Simulation summary

We ran r2SCAN+U on scandium chromium titanium oxide (ScCrTi2O6) [No. 1] and found that its computed smallest direct gap is 1.35 eV. When manganese(II) hydride (MnH2) [No. 164] is calculated with r2SCAN+rVV10, the E_f is 0.01 eV per atom.